Computed values

DFT-PBEsol predicts that VMnAs in P4/nmm ((100)-plane biaxial strain: +1.5%) (remark: doubtful: the cells may differ in a second way, such as a distortion that only some of them made, so their differences needn't come from the stated change) has a calculated density of 7.422 g/cc, a ⟨dNN⟩ of 2.467 Å, a min. V–1NN distance of 2.505 Å, a maximum first-shell bond length around vanadium of 2.816 Å and a strain component in the direction normal to (100) of -2.797 %.
optB88-vdW predicts that In4P3As in Amm2 has an E_form of -0.2 eV per atom.
DFT-PBEsol predicts that CdZnS2 in P3m1 has a computed direct band gap of 1.184 eV.
DFT-PBEsol gives FeNiB2 in P21/m (+1.6% uniaxial strain along [001], other dimensions held) a ⟨dNN⟩ of 1.950 Å, a min. Fe–1NN distance of 2.088 Å and a maximum first-shell bond length around iron of 2.138 Å.
HSE03 gives GeBi3SbSe7 in P3m1 (remark: doubtful: the step to a band edge, which was taken from another method's bands, may not hold here) a computed band gap of 0.4 eV.
optB86b-vdW gives Hf2N2O in Cmcm (keeping the Ti2N2O lattice) an average electron effective mass of 0.25 m0.
rev-vdW-DF2 gives BiFeO3 in P4mm (at 3 GPa) a length of lattice vector a of 3.699 Å, a unit-cell edge length c of 4.629 Å, a calculated density of 8.201 g/cc, a ⟨dNN⟩ of 1.988 Å, a min. O–1NN distance of 1.857 Å and a maximum first-shell bond length around oxygen of 1.949 Å. Experiment gives BiFeO3 (R3c) at ambient pressure a density of 8.31 g/cm³ (polycrystal, pycnometer).
DFT-PBEsol predicts that NbSeF2 in P4/mmm (on the lattice of NbSF2) has a DOS within ~0.2 eV of EF of 0.469 states/eV per atom and a mean Fermi velocity ⟨vF⟩ of 5.092 10⁵ m/s.
PET-OMat-S (machine-learned potential) predicts that FePt2Co in P4/mmm has a lowest ω_opt(Γ) (< 0 if imaginary) of 107.1 1/cm.
DFT-PBEsol predicts that SbAl2PAs2 in I-4m2 (at 2 GPa) has a volume of 24 Å3/atom.
SevenNet-l3i5 (machine-learned potential) gives kesterite-type Cu2HgSnSe4 (+2% equibiaxial strain in (001), other strain components zero) an energy relative to the unstrained structure of 6.876 meV atom⁻¹ and a direction-averaged in-plane stress σip (positive for tension) of 2.058 GPa.
DFT-PBEsol gives rock-salt ZrN in Fm-3m ((110)-plane biaxial strain: +1.5%) a calculated density of 7.266 g/cc, a ⟨dNN⟩ of 2.282 Å, a min. N–1NN distance of 2.282 Å, a maximum first-shell bond length around nitrogen of 2.310 Å and a strain component in the direction normal to (110) of -1.017 %. In the lab, unstrained ZrN (cubic, Fm-3m) shows a density of 7.3 g/cm³ (293 K).